Simulation summary

| crystal | case | functional | remark | result |
|---|---|---|---|---|
| the reaction HCOOH* → COOH* + H* on Mo(321) precovered with 1.8 acac per nm² | 1.67 nm² cell, acac: acetylacetonate | harmonic transition-state theory on r²SCAN+rVV10//rev-vdW-DF2 | the same calculation in rev-vdW-DF2 missed its lab check on clean surfaces' barriers; the layer has a lower arrangement that the search missed | log10 of the forward rate constant in s⁻¹ (200 °C) 11.5; log10 of the forward rate constant in s⁻¹ (300 °C) 11.7; log10 of the forward rate constant in s⁻¹ (400 °C) 11.9; log10 of the backward rate constant in s⁻¹ (300 °C, per site at unit coverages) 2.4 |
| Ni(cyclo[CCHCHCHCH])(CH2CHCH2)* dissociation on Al-terminated Ni2Al3(10-11) (forming Ni(CH2CHCH2)* + cyclo[CCHCHCHCH]*) | - | harmonic transition-state theory on RPBE//rev-vdW-DF2 | an adsorbate's ring lies on the surface, and has nearly left its metal | log10 of the forward rate constant in s⁻¹ (200 °C) 9.7; log10 of the forward rate constant in s⁻¹ (300 °C) 10.2; log10 of the forward rate constant in s⁻¹ (400 °C) 10.6 |
| the reaction Mo(N(CH3)2)4* + H* → Mo(N(CH3)2)3* + HN(CH3)2* on Si-terminated tetragonal MoSi2(112) precovered with 4.8 H per nm² | 1.65 nm² cell | harmonic transition-state theory on rev-vdW-DF2 | this method missed its lab check on clean surfaces' barriers; the barrier may be too low, as DFT didn't follow the whole path; DFT didn't follow the whole path; may be too fast, as any rise to the separated fragments isn't counted | log10 of the forward rate constant in s⁻¹ (200 °C, per site at unit coverages) -2.8; log10 of the forward rate constant in s⁻¹ (300 °C, per site at unit coverages) 0.0; log10 of the forward rate constant in s⁻¹ (400 °C, per site at unit coverages) 2.0 |
| Si3H8* → SiH3SiH2SiH2* + H* on Cl-precovered, Si-terminated tetragonal WSi2(112) (8.0 Cl/nm²) | supercell area of 1.24 nm² | harmonic transition-state theory on RPBE//rev-vdW-DF2 | the surface itself rearranges; the layer rearranges into a lower form than its reference; the layer has a lower arrangement that the search missed; counts from the reactant's rearranged layer; the top may be too high, as its layer is in a higher form than the reactant's; may include a further rebuilding of the surface; the reactant is unbound in this method, so this means little | log10 of the forward rate constant in s⁻¹ (200 °C) -5.1; log10 of the forward rate constant in s⁻¹ (300 °C) -2.4; log10 of the forward rate constant in s⁻¹ (400 °C) -0.5 |
| reaction RhCp(CO)2* → RhCp(CO)* + CO* on Rh(100) | - | harmonic transition-state theory on r²SCAN+rVV10//rev-vdW-DF2 | the same calculation in rev-vdW-DF2 missed its lab check on barriers; an adsorbate's ring lies on the surface, and has nearly left its metal | log10 of the forward rate constant in s⁻¹ (200 °C) 11.5; log10 of the forward rate constant in s⁻¹ (300 °C) 11.8; log10 of the forward rate constant in s⁻¹ (400 °C) 11.9 |
| Al(CH3)I2* → Al(CH3)I* + I* on Al/Cu-terminated η2-CuAl(001) (axes b < c < a) | - | harmonic transition-state theory on r²SCAN+rVV10//rev-vdW-DF2 | the same calculation in rev-vdW-DF2 missed its lab check on barriers; the saddle has no imaginary mode on a rigid slab | log10 of the forward rate constant in s⁻¹ (200 °C) 7.8; log10 of the forward rate constant in s⁻¹ (300 °C) 8.7; log10 of the forward rate constant in s⁻¹ (400 °C) 9.3; log10 of the backward rate constant in s⁻¹ (300 °C, per site at unit coverages) 10.2; log10 of the reaction probability per collision from the gas (300 °C) 0.0 |
| reaction AlH(EtCp)* → Al(EtCp)* + H* on Al-terminated NiAl(100) | - | harmonic transition-state theory on optB88-vdW//rev-vdW-DF2 | the same calculation in rev-vdW-DF2 missed its lab check on barriers; an adsorbate's ring lies on the surface, and has nearly left its metal | log10 of the forward rate constant in s⁻¹ (200 °C) 6.8; log10 of the forward rate constant in s⁻¹ (300 °C) 8.0; log10 of the forward rate constant in s⁻¹ (400 °C) 8.8; log10 of the backward rate constant in s⁻¹ (300 °C, per site at unit coverages) 7.6 |
| the reaction Ta(N(CH3)2)2* → Ta(N(CH3)2)* + N(CH3)2* on Al-terminated Al3Ta(110) precovered with 17.2 Al per nm² | 1.4 nm² cell | harmonic transition-state theory on optB88-vdW//rev-vdW-DF2 | the same calculation in rev-vdW-DF2 missed its lab check on clean surfaces' barriers; a lower path, on which other bonds change too, may exist | log10 of the forward rate constant in s⁻¹ (200 °C) 4.3; log10 of the forward rate constant in s⁻¹ (300 °C) 5.8; log10 of the forward rate constant in s⁻¹ (400 °C) 6.9 |
| reaction Ir(cod)(Cp)* → Ir(cyclo[CCH2CH2CHCHCH2CH2CH])(Cp)* + H* on Ir(111) precovered with 5.6 CO per nm² | 1.61 nm² cell, cod: 1,5-cyclooctadiene | harmonic transition-state theory on optB88-vdW//rev-vdW-DF2 | the same calculation in rev-vdW-DF2 missed its lab check on clean surfaces' barriers; may be too fast, as any rise to the separated fragments isn't counted | log10 of the forward rate constant in s⁻¹ (200 °C) 5.7; log10 of the forward rate constant in s⁻¹ (300 °C) 7.0; log10 of the forward rate constant in s⁻¹ (400 °C) 7.9 |
| reaction HfCp(NH)Cl* → Hf(HCl)CpN* on Hf/N-terminated HfN(100) | - | harmonic transition-state theory on rev-vdW-DF2 | this method missed its lab check on barriers; probably too high; no saddle, and the path may rise further; a reactant or product has no intact minimum | log10 of the forward rate constant in s⁻¹ (200 °C) -23.8; log10 of the forward rate constant in s⁻¹ (300 °C) -17.1; log10 of the forward rate constant in s⁻¹ (400 °C) -12.5 |
| Si2Cl6* → 2 SiCl3* reaction on silicon-terminated TaSi2(10-12) carrying a 2.6 nm⁻² N(CH3)2 precoverage | supercell area of 1.53 nm² | harmonic transition-state theory on optB88-vdW//rev-vdW-DF2 | the same calculation in rev-vdW-DF2 missed its lab check on clean surfaces' barriers; a lower path, on which other bonds change too, may exist; only an estimate, as no saddle converged; may be too fast, as any rise to the separated fragments isn't counted | log10 of the forward rate constant in s⁻¹ (200 °C) -1.4; log10 of the forward rate constant in s⁻¹ (300 °C) 1.1; log10 of the forward rate constant in s⁻¹ (400 °C) 2.9; log10 of the reaction probability per collision from the gas (300 °C, if the layer doesn't block it) -8.0 |
| Al(C2H5)* + H* → Al* + C2H6* on Al/Ru-terminated RuAl(110) | - | harmonic transition-state theory on RPBE//rev-vdW-DF2 | - | log10 of the forward rate constant in s⁻¹ (200 °C, per site at unit coverages) -7.4; log10 of the forward rate constant in s⁻¹ (300 °C, per site at unit coverages) -3.8; log10 of the forward rate constant in s⁻¹ (400 °C, per site at unit coverages) -1.3; log10 of the backward rate constant in s⁻¹ (300 °C, per site at unit coverages) 1.8 |
| reaction HCOOH* → HCO* + OH* on Ru(10-15) precovered with 2.2 tmm per nm² | 1.35 nm² cell, tmm: trimethylenemethane | harmonic transition-state theory on RPBE//rev-vdW-DF2 | the layer rearranges into a lower form than its reference; an adsorbed state may be short-lived; the layer has a lower arrangement that the search missed; counts from the reactant's rearranged layer; the search may have missed a lower arrangement of the layer | log10 of the forward rate constant in s⁻¹ (200 °C) 9.8; log10 of the forward rate constant in s⁻¹ (300 °C) 10.4; log10 of the forward rate constant in s⁻¹ (400 °C) 10.9 |
| the reaction Ni(Me-amd)2* → Ni(Me-amd)* + Me-amd* on Ni(111) | Me-amd: N,N'-dimethylacetamidinate | harmonic transition-state theory on r²SCAN+rVV10//rev-vdW-DF2 | the same calculation in rev-vdW-DF2 missed its lab check on barriers; the barrier may be too low, as DFT didn't follow the whole path | log10 of the forward rate constant in s⁻¹ (200 °C) 7.2; log10 of the forward rate constant in s⁻¹ (300 °C) 8.7; log10 of the forward rate constant in s⁻¹ (400 °C) 9.7; log10 of the backward rate constant in s⁻¹ (300 °C, per site at unit coverages) 6.1; log10 of the reaction probability per collision from the gas (300 °C) 0.0 |
| reaction NiCp(NO)* → Ni(cyclo[CCHCHCHCH])(NO)* + H* on Ni/Si-terminated NiSi(111) precovered with 2.6 Si per nm² | supercell area of 1.16 nm² | harmonic transition-state theory on RPBE//rev-vdW-DF2 | an adsorbed state may be short-lived; may be too fast, as any rise to the separated fragments isn't counted | log10 of the forward rate constant in s⁻¹ (200 °C) 0.5; log10 of the forward rate constant in s⁻¹ (300 °C) 2.6; log10 of the forward rate constant in s⁻¹ (400 °C) 4.1 |
| the reaction ZrBr4* + AlI3* → AlBrI3* + ZrBr3* on Al-terminated D023-ZrAl3(110) | - | harmonic transition-state theory on optB88-vdW//rev-vdW-DF2 | the same calculation in rev-vdW-DF2 missed its lab check on barriers; further bonds break past the saddle | log10 of the forward rate constant in s⁻¹ (200 °C, per site at unit coverages) -1.6; log10 of the forward rate constant in s⁻¹ (300 °C, per site at unit coverages) 1.1; log10 of the forward rate constant in s⁻¹ (400 °C, per site at unit coverages) 2.9; log10 of the backward rate constant in s⁻¹ (300 °C, per site at unit coverages) 12.8 |
| F loss from SiFI2* to give SiI2* and F* on the Si-terminated (210) facet of HfSi (axis convention b < c < a) | - | harmonic transition-state theory on RPBE//rev-vdW-DF2 | - | log10 of the forward rate constant in s⁻¹ (200 °C) 6.4; log10 of the forward rate constant in s⁻¹ (300 °C) 7.5; log10 of the forward rate constant in s⁻¹ (400 °C) 8.3; log10 of the backward rate constant in s⁻¹ (300 °C, per site at unit coverages) 5.0 |
| the reaction CH2CHCH* → CHCHCH* + H* on Pt(111) | - | harmonic transition-state theory on rev-vdW-DF2 | this method missed its lab check on barriers | log10 of the forward rate constant in s⁻¹ (200 °C) 5.7; log10 of the forward rate constant in s⁻¹ (300 °C) 7.1; log10 of the forward rate constant in s⁻¹ (400 °C) 8.0; log10 of the backward rate constant in s⁻¹ (300 °C, per site at unit coverages) 7.0 |
| reaction AlH3(N(CH3)3)* → AlH3* + N(CH3)3* on Al-terminated Al3Ti(110) precovered with 7.1 CH3 per nm² | supercell area of 1.4 nm² | harmonic transition-state theory on RPBE//rev-vdW-DF2 | an adsorbed state may be short-lived; the layer has a lower arrangement that the search missed; the search may have missed a lower arrangement of the layer; the layer is metastable; may be too fast, as any rise to the separated fragments isn't counted; the reactant is unbound in this method, so this means little | log10 of the forward rate constant in s⁻¹ (200 °C) 13.0; log10 of the forward rate constant in s⁻¹ (300 °C) 13.1; log10 of the forward rate constant in s⁻¹ (400 °C) 13.1 |
| Si2H6(ad) → 2 SiH3(ad) on Si-terminated NiSi2(111), precovered with 15.6 Si per nm² | supercell area of 1.15 nm² | harmonic transition-state theory on rev-vdW-DF2 | this method missed its lab check on clean surfaces' barriers | log10 of the forward rate constant in s⁻¹ (200 °C) 0.1; log10 of the forward rate constant in s⁻¹ (300 °C) 2.1; log10 of the forward rate constant in s⁻¹ (400 °C) 3.5; log10 of the reaction probability per collision from the gas (300 °C) -10.4 |
| the reaction Cu(CH3C(O)CHC(CH2)O)(acac)* → Cu(acac)* + CH3C(O)CHC(CH2)O* on Al/Cu-terminated θ-CuAl2(101) | acac: acetylacetonate | harmonic transition-state theory on rev-vdW-DF2 | this method missed its lab check on barriers; the saddle has no imaginary mode on a rigid slab; further bonds break past the saddle | log10 of the forward rate constant in s⁻¹ (200 °C) 12.3; log10 of the forward rate constant in s⁻¹ (300 °C) 12.4; log10 of the forward rate constant in s⁻¹ (400 °C) 12.4; log10 of the backward rate constant in s⁻¹ (300 °C, per site at unit coverages) 7.6 |
| the reaction IrF6* → IrF5* + F* on Si-terminated IrSi(011) (axes b < a < c) precovered with 7.6 I per nm² | 1.57 nm² cell | harmonic transition-state theory on rev-vdW-DF2 | this method missed its lab check on clean surfaces' barriers; the layer rearranges into a higher form than its reference, and a lower one may exist; may be too fast, as any rise to the separated fragments isn't counted | log10 of the forward rate constant in s⁻¹ (200 °C) 10.3; log10 of the forward rate constant in s⁻¹ (300 °C) 10.7; log10 of the forward rate constant in s⁻¹ (400 °C) 11.0 |
| Co–Cl bond cleavage CoCl* → Co* + Cl* on the Co/Si-terminated (110) face of CoSi2 | - | harmonic transition-state theory on rev-vdW-DF2 | this method missed its lab check on barriers | log10 of the forward rate constant in s⁻¹ (200 °C) 11.8; log10 of the forward rate constant in s⁻¹ (300 °C) 11.8; log10 of the forward rate constant in s⁻¹ (400 °C) 11.9; log10 of the backward rate constant in s⁻¹ (300 °C, per site at unit coverages) 8.0 |
| RhCl(CO)2* → RhCl(CO)* + CO* reaction on Si-precovered (12.6 Si/nm²), Si-terminated RhSi(011) of MnP type with axes b < a < c | supercell area of 1.58 nm² | harmonic transition-state theory on r²SCAN+rVV10//rev-vdW-DF2 | the same calculation in rev-vdW-DF2 missed its lab check on clean surfaces' barriers; the surface itself rearranges; an adsorbed state may be short-lived; it may split as it lands; the search may have missed a lower arrangement of the layer; only an estimate, as no saddle converged; may be too fast, as any rise to the separated fragments isn't counted | log10 of the forward rate constant in s⁻¹ (200 °C) 0.1; log10 of the forward rate constant in s⁻¹ (300 °C) 2.5; log10 of the forward rate constant in s⁻¹ (400 °C) 4.2 |
| N2* → 2 N* on Si/Ti-terminated Ti5Si3(0001) | - | harmonic transition-state theory on r²SCAN+rVV10//rev-vdW-DF2 | the same calculation in rev-vdW-DF2 missed its lab check on barriers; run without spin, with rev-vdW-DF2's change with spin added; the program warned about an electronic state | log10 of the forward rate constant in s⁻¹ (200 °C) 5.5; log10 of the forward rate constant in s⁻¹ (300 °C) 6.9; log10 of the forward rate constant in s⁻¹ (400 °C) 7.8; log10 of the reaction probability per collision from the gas (300 °C) 0.0 |
| surface reaction CHOH* → CH* + OH* on C54 TiSi2(131) (Si/Ti termination, a < b < c setting) | - | harmonic transition-state theory on optB88-vdW//rev-vdW-DF2 | the same calculation in rev-vdW-DF2 missed its lab check on barriers | log10 of the forward rate constant in s⁻¹ (200 °C) 11.7; log10 of the forward rate constant in s⁻¹ (300 °C) 12.0; log10 of the forward rate constant in s⁻¹ (400 °C) 12.2; log10 of the backward rate constant in s⁻¹ (300 °C, per site at unit coverages) -5.5 |
| the reaction SiH3CH3* → SiH2CH3* + H* on Co/Si-terminated CoSi(100) precovered with 0.6 iPr-dad per nm² | 1.56 nm² cell, iPr-dad: 1,4-diisopropyl-1,4-diazabutadiene | harmonic transition-state theory on optB88-vdW//rev-vdW-DF2 | the same calculation in rev-vdW-DF2 missed its lab check on clean surfaces' barriers; an adsorbed state may be short-lived; it may split as it lands | log10 of the forward rate constant in s⁻¹ (200 °C) 11.0; log10 of the forward rate constant in s⁻¹ (300 °C) 11.4; log10 of the forward rate constant in s⁻¹ (400 °C) 11.7 |